First-principles data

Task: estimate the r²SCAN+D3(BJ)-ATM result for LiLa2AgO2Se2 (No. 115).
Answer: ΔEf -2.48 eV atom⁻¹